{"compound": "O vacancy near the monoclinic-ZrO2(001)/amorphous-SiO2 interface", "system": "3.5 Å into the amorphous SiO2 from interface 2, at a site bonded to 2 Si", "method": "TASK", "remark": "one site in one model; shallow levels aren't counted; a nearby site is lower; a lower state of another sort isn't counted; includes a wider rearrangement of the stack", "stable charge with the Fermi level at the VBM of monoclinic ZrO2 [e]": 2, "stable charge with the Fermi level at the CBM of monoclinic ZrO2 [e]": 0.00}